First-principles data

[DFT-r2SCAN] amorphous GaZnO_x (Ga/Zn = 2/1), O atom (bonded to 2 Ga and 1 Zn; 3.79 Å from the defect) at interstitial H (charge -1; as a hydroxyl; nearest metals Ga at 2.4 Å, Ga at 2.6 Å, Ga at 2.9 Å, Zn at 3.0 Å and Ga at 3.1 Å) (remark: not checked against measurements; a learned potential made the glass; metals trap two of the electrons; without the cell's charged background, about 0.2 eV higher per unit of positive charge; with the core hole its sign may differ): O 1s binding energy shift without final-state effects, relative to the O average in the defect-free film = -0.11 eV, defect-induced initial-state shift in the O 1s binding energy of the same atom = 0.11 eV
[PBEsol on r2SCAN geometries] WS2, struck W lattice atom, 2H phase, CN = 6 (S), 150-atom supercell, T = 0 K, r2SCAN+rVV10 lattice parameters, v₀ ∥ [-1 0.73 0.27 -0.02], 55° from a bond axis, miss distance 0.8 Å to the W atom 3.1 Å ahead, single MD trajectory, 51.4 eV PKA (remark: not checked against measurements): stored energy of the relaxed damage = 13.18 eV
[DD-r2SCAN] wurtzite AlN (P63mc), Ca on Al's site next to a vacancy of Al, net spin 2 μB at charge -2 and 1 μB at charge -3, in a metastable form at charge -2 (remark: the pair isn't bound at some charges; the carrier changes its orbital on the way; from an extrapolated curve; such barriers missed their lab check, and real ones can be far lower): classical thermal barrier for electron capture from the 1D configuration-coordinate model, starting charge state -2 = 1.91 eV, ΔEb for hole capture, q = -3 (classical, from potential energy curves along the configuration coordinate) = 2.01 eV
[HSE06-D3(BJ)//r2SCAN+rVV10] (100)-oriented LiF surface, ligand transfer F* + CH3OH → OCH3* + HF, which hands OCH3 to a top Li atom (originally bonded to 5 F), 1.18 nm^2 surface supercell (remark: not checked against measurements): energy of adsorption before the reaction step (negative if bound) = -0.46 eV, reaction energy from the separated reactants to the separated products = 0.89 eV, energy of the adsorbed product state with respect to the separated reactants = 0.46 eV, product desorption energy = 0.43 eV